[DD-r2SCANH with spin-orbit coupling] Mg₃O₁₂PbTi₄ [No. 148]: calculated electronic band gap = 4.75 eV
[DFT-HSE06] BaCs₂O₄Si [No. 12]: calculated electronic band gap = 4.98 eV